{"formula": "SiSn", "sg": "#166", "case": "uniaxially strained by -1% along [0001]", "xc": "r2SCAN", "a [Å]": 4.218, "length of lattice vector c [Å]": 20.99, "density ρ [g/cm^3]": 4.522, "average nearest-neighbor distance [Å]": 2.547, "minimum first-shell distance around Si [Å]": 2.518, "longest Si bond length in the first coordination shell [Å]": 2.577}
{"formula": "CaCdAsH", "sg": "#186", "case": "uniaxially strained by +1% along [11-20]", "xc": "GAM", "strain-induced change in total energy [meV atom⁻¹]": 0.368, "σ (uniaxial, tension positive) [GPa]": 0.596}